Ni₅Si in Cmmm (collinear AFM, moments changing sign from one (100) plane to the next) was studied in TASK, where its N(E) within ~0.4 eV of E_F equals 1.110 states/eV per atom and its maximum spin magnetic moment on a single atom equals 0.075 μB.
TiNb₁₅ in Pm-3m ((110) in-plane biaxial strain of +2.4%, no out-of-plane cell relaxation) was studied in GGA-PBEsol, where its N(E) within ~0.4 eV of E_F equals 1.495 states/eV per atom, its energy difference ΔE with respect to the unstrained lattice equals 22.08 meV atom⁻¹ and its average in-plane stress (tensile positive) equals 8.088 GPa.
Within r2SCAN+D3(BJ)-ATM, MgVO₃ in R-3 (ISPIN = 1) is found to have a N(E) within ~0.4 eV of E_F of 0.771 states/eV per atom and an energy relative to the ferromagnetically initialized configuration of 315.1 meV per V atom.
CaCu₂O₃ in Pmmn (uniaxially strained by +3% along [100], zero transverse strain) was studied in GGA-PBEsol, where its N(E) within ~0.4 eV of E_F equals 0.294 states/eV per atom, its energy difference ΔE with respect to the unstrained lattice equals 6.984 meV atom⁻¹ and its uniaxial stress σ (positive in tension) equals 5.848 GPa.
Within DFT-LDA, Ca₇Bi₃O₂ in I4/mmm (+2.4% equibiaxial strain in (001)) is found to have a N(E) within ~0.4 eV of E_F of 0.523 states/eV per atom.
Pb₃Si₁₃ in R3m (P = 4 GPa) was studied in v2-sregTM, where its N(E) within ~0.4 eV of E_F equals 0.151 states/eV per atom.
Within r²SCAN, Ir₂Co₃AgNi₂Al₈ in Amm2 (at the lattice parameters of Ir₂AgPt₃Ni₂Al₈) is found to have a N(E) within ~0.4 eV of E_F of 0.310 states/eV per atom, a spin polarization P close to the Fermi level of 14.04 % and a maximum spin magnetic moment on a single atom of 1.365 μB.
Within LAK, Ca₃Au₂Zn₂Sb₄ in P-3m1 is found to have a N(E) within ~0.4 eV of E_F of 0.108 states/eV per atom.
Within HSE12s, PuB12 in Fm-3m (+3% uniaxial strain along [001], other dimensions held) is found to have a N(E) within ~0.4 eV of E_F of 0.083 states/eV per atom, a spin polarization P close to the Fermi level of 6.37 % and a maximum spin magnetic moment on a single atom of 4.508 μB.
Fe₂Pd₆Au in Fmmm (collinear AFM, moments changing sign from one (110) plane to the next) was studied in r2SCAN-L, where its N(E) within ~0.4 eV of E_F equals 0.927 states/eV per atom and its maximum spin magnetic moment on a single atom equals 3.276 μB.
Ti₂NbMoSe₈ in Cm was studied in rVV10, where its N(E) within ~0.4 eV of E_F equals 0.605 states/eV per atom, its spin polarization P close to the Fermi level equals 9.95 % and its maximum spin magnetic moment on a single atom equals 0.419 μB.
Within HSE, HfZr₃Pt₄Pd₈ in I4/mmm is found to have a N(E) within ~0.4 eV of E_F of 0.326 states/eV per atom.